Computed values

Within r2SCAN-L, CsNbCl6 (R-3) (at 8 GPa) is found to have a computed smallest direct gap of 2.275 eV.

Hg₂Ge₂Bi₃As (C2, monoclinic) was studied in r2SCAN+rVV10, where its computed band gap equals 0.00 eV.